Computed values

CsRbCa₂AsSb [No. 99]; DFT (PBEsol) (remark: doubtful); hole conductivity effective mass (directional harmonic mean) 0.857 m_e
YSc3Ga2N6 [P2/m]; WC; hole conductivity effective mass (directional harmonic mean) 0.290 m_e
Pb₃SnTe₄ [No. 166]; DFT-LDA (remark: doubtful); hole conductivity effective mass (directional harmonic mean) 0.082 m_e
SrZn4S5 [C2/m]; DFT (PBEsol) (remark: doubtful); hole conductivity effective mass (directional harmonic mean) 0.612 m_e
CsZn₂GaSe₄ [No. 23]; DFT (PBEsol); hole conductivity effective mass (directional harmonic mean) 0.896 m_e
LiCuSc₂S₄ [No. 121]; DFT (PBEsol) (remark: doubtful); hole conductivity effective mass (directional harmonic mean) 2.139 m_e
KGaGeSeS₃ [No. 1]; DFT (PBEsol); hole conductivity effective mass (directional harmonic mean) 1.874 m_e; G_VRH 11.99 GPa; Young's modulus (Voigt–Reuss–Hill average) 30.34 GPa; highest Gamma-point phonon wavenumber of the calculated cell 379.2 cm⁻¹; energy of mixing ΔE_mix (reference states: KGaGeS₄ and KGaGeSe₄, both in space group I-4) 2.511 meV per atom; Poisson's ratio (Voigt–Reuss–Hill average) 0.266
Sr₄SbCl₅ [No. 71]; r²SCAN+D3(BJ)-ATM (remark: doubtful); hole conductivity effective mass (directional harmonic mean) 0.588 m_e
Ca₂SnSeS₂ [No. 5]; r2SCAN meta-GGA; hole conductivity effective mass (directional harmonic mean) 0.277 m_e; highest Gamma-point phonon wavenumber of the calculated cell 238.4 cm⁻¹; energy of mixing ΔE_mix (reference states: Ca₂SnS₃ and Ca₂SnSe₃, both in space group Immm) 7.598 meV per atom
Cs₃RbCu₂As₂ [No. 6]; DFT (PBEsol); hole conductivity effective mass (directional harmonic mean) 1.051 m_e; G_VRH 6.62 GPa; Young's modulus (Voigt–Reuss–Hill average) 17.75 GPa; Poisson's ratio (Voigt–Reuss–Hill average) 0.341; longitudinal sound velocity v_l (polycrystalline) 2.371 km s⁻¹; transverse wave speed c_T in a polycrystalline solid 1.166 km s⁻¹
Ba2ZrPbO6 [I4/m]; DFT (PBEsol) (remark: doubtful); hole conductivity effective mass (directional harmonic mean) 2.670 m_e
CsCdAs [No. 129]; r2SCAN meta-GGA; hole conductivity effective mass (directional harmonic mean) 0.457 m_e
TlTeO₃F [No. 11]; r2SCAN meta-GGA; hole conductivity effective mass (directional harmonic mean) 1.287 m_e; highest Gamma-point phonon wavenumber of the calculated cell 789.8 cm⁻¹
AlGa₃Se₄Te₂ [No. 8]; r2SCAN meta-GGA; hole conductivity effective mass (directional harmonic mean) 0.833 m_e
Li₂GaAlO₄ [No. 82]; DFT (PBEsol) (remark: doubtful); hole conductivity effective mass (directional harmonic mean) 3.272 m_e
BeCd₃Te₃Se [No. 160]; BEEF-vdW; hole conductivity effective mass (directional harmonic mean) 0.303 m_e; G_VRH 16.28 GPa; Young's modulus (Voigt–Reuss–Hill average) 42.90 GPa; highest Gamma-point phonon wavenumber of the calculated cell 392.0 cm⁻¹; energy of mixing ΔE_mix (reference states: BeCd₃Se₄ and BeCd₃Te₄, both in space group P-43m) 10.89 meV per atom; Poisson's ratio (Voigt–Reuss–Hill average) 0.318
Zn2Cd3S3Te2 [C2]; DFT (PBEsol); hole conductivity effective mass (directional harmonic mean) 0.238 m_e; G_VRH 20.38 GPa; Young's modulus (Voigt–Reuss–Hill average) 54.57 GPa; highest Gamma-point phonon wavenumber of the calculated cell 291.8 cm⁻¹; energy of mixing ΔE_mix (reference states: Zn₅S₃Te₂ and Cd₅S₃Te₂, both in space group C2) 7.411 meV per atom; Poisson's ratio (Voigt–Reuss–Hill average) 0.339
BaScF₅ [No. 123]; r2SCAN meta-GGA (remark: doubtful); hole conductivity effective mass (directional harmonic mean) 2.075 m_e
KAgZnSeS [P-1]; optB88-vdW; hole conductivity effective mass (directional harmonic mean) 0.653 m_e
Sn₂TiS₂Se₄ [No. 164]; MS0; hole conductivity effective mass (directional harmonic mean) 0.486 m_e
Rb₂SeCl₄IBr [No. 107]; DFT (PBEsol) (remark: doubtful); hole conductivity effective mass (directional harmonic mean) 1.107 m_e
InAl₃AsSb₃ [No. 6]; r²SCAN+D3(BJ); hole conductivity effective mass (directional harmonic mean) 0.168 m_e
NaCd₂GaSe₃S [No. 8]; r2SCAN meta-GGA; hole conductivity effective mass (directional harmonic mean) 0.415 m_e; highest Gamma-point phonon wavenumber of the calculated cell 334.6 cm⁻¹; energy of mixing ΔE_mix (reference states: NaCd₂GaS₄ and NaCd₂GaSe₄, both in space group I-42m) 1.890 meV per atom
CuAgSe4O10 [P-1]; HSE06+D3(BJ); hole conductivity effective mass (directional harmonic mean) 2.679 m_e; maximum spin magnetic moment on a single atom 0.736 Bohr magnetons
RbScSnBr6 [P312]; DFT (PBEsol) (remark: doubtful); hole conductivity effective mass (directional harmonic mean) 4.812 m_e
Pb3Zn3Te4Se2 [P1]; optB88-vdW; hole conductivity effective mass (directional harmonic mean) 0.319 m_e
Ca₄SeSF₄ [No. 65]; r²SCAN+SOC; hole conductivity effective mass (directional harmonic mean) 0.854 m_e
AuBiO₂ [No. 12]; DFT (PBEsol) (remark: doubtful); hole conductivity effective mass (directional harmonic mean) 1.442 m_e
AgInSnTe₂Se₂ [No. 1]; SCAN+rVV10; hole conductivity effective mass (directional harmonic mean) 0.190 m_e; energy of mixing ΔE_mix (reference states: AgInSnTe₄ and AgInSnSe₄, both in space group I-4) 5.700 meV per atom
K₂HfCl₄Br₂ [No. 87]; DFT (PBEsol) (remark: doubtful); hole conductivity effective mass (directional harmonic mean) 2.019 m_e
As₄O₂SeS₃ [No. 1]; r²SCAN+D4; hole conductivity effective mass (directional harmonic mean) 0.626 m_e
SnZn₄Se₅ [No. 82]; r2SCAN meta-GGA; hole conductivity effective mass (directional harmonic mean) 0.967 m_e